DFT results

1. tetragonal CsNa<sub>2</sub>YBi<sub>2</sub> (P-4): r²SCAN volume 39.5 Å³/atom
2. monoclinic IrSiO<sub>4</sub> (C2): r²SCAN volume 11.4 Å³/atom
3. Co5Al2Te3 (P3m1): r2SCAN+rVV10 volume 17.6 Å³/atom
4. monoclinic Zn<sub>2</sub>CoMnO<sub>4</sub> (Pm): r2SCAN+U volume 12.2 Å³/atom
5. tetragonal La<sub>2</sub>Cr<sub>2</sub>O<sub>5</sub> (P4<sub>2</sub>/m): r2SCAN+U volume 14.0 Å³/atom
6. trigonal NiGeWO<sub>6</sub> (P3c1): r2SCAN+U volume 11.4 Å³/atom
7. tetragonal Sn<sub>2</sub>OS<sub>3</sub> (I4<sub>1</sub>/acd): r2SCAN+rVV10 volume 26.8 Å³/atom
8. triclinic TaVS<sub>6</sub> (P-1): r²SCAN volume 19.0 Å³/atom
9. monoclinic TeO<sub>2</sub>F<sub>2</sub> (P2<sub>1</sub>/c): r2SCANh volume 13.0 Å³/atom
10. orthorhombic ZnCoFe<sub>2</sub>V<sub>2</sub>O<sub>10</sub> (Pmn2<sub>1</sub>): r²SCAN volume 12.6 Å³/atom
11. triclinic Bi<sub>2</sub>IrTe<sub>5</sub> (P-1): r²SCAN volume 33.5 Å³/atom
12. orthorhombic Nb<sub>8</sub>V<sub>10</sub>Sn<sub>5</sub>SbH<sub>2</sub> (Pmmm): GGA-PBEsol volume 15.4 Å³/atom